Simulation summary

With r2SCAN, we obtain for aluminium vanadate (AlVO4) in Cmmm an electron effective mass of 0.94 electron masses.
Calculations on NbTi2Al6 in C222 with WC yield a calculated band gap of 0.0 eV.
With PBEsol, we obtain for MgO2Zn in Fd-3m an energy relative to the R-3m order of 0.256 meV/atom.
As measured, Fe (Im-3m) has a shear modulus of 80 GPa (average value for common material). As measured, Fe (bcc, Im-3m) has a Young's modulus of 197 GPa. With PBEsol, we obtain for iron (Fe) in Fm-3m (remark: doubtful) a density of states within about 0.2 eV of the Fermi level of 1.599 states/eV per atom, a mean Fermi velocity of 3.787 10⁵ m/s, a shear modulus (Hill average) of 196.4 GPa, a Young's modulus (Hill average) of 488.3 GPa, an elastic constant C11 of 474.7 GPa and an elastic constant C12 of 237.7 GPa.
Calculations on NbSe4Y in Cmc21 (pressure: 1.5 GPa) with PBE yield a lattice constant a of 4.916 Å, a lattice constant b of 18.02 Å, a lattice constant c of 6.695 Å, a density of 5.573 g/cm³, a mean distance to the nearest neighbour of 2.602 Å and a mean distance from the Nb site to its 6 nearest neighbours of 2.550 Å.
With PBEsol, we obtain for HfN2Ti in P4/mmm (constrained to the HfZrN2 lattice) an elastic constant C13 of 77.66 GPa, an elastic constant C33 of 386.6 GPa, an elastic constant C44 of 127.9 GPa, a Poisson's ratio (Hill average) of 0.199, a longitudinal speed of sound in a polycrystal of 6.342 km/s and a transverse speed of sound in a polycrystal of 3.887 km/s.
With r2SCAN, we obtain for a two-dimensional crystal of BiSSbTe2 (ε_biax = +4.5% in plane) (remark: doubtful) an electron affinity of 5.1 eV.
Calculations on Al2GaP2Sb in Imm2 with WC yield an electron effective mass of 0.16 electron masses.